vdW-DF-cx gives a 2D slab of rhombohedral SnPbSe₃ [R3m, no. 160] (layer count 1) a theoretical band gap of 0.00 eV.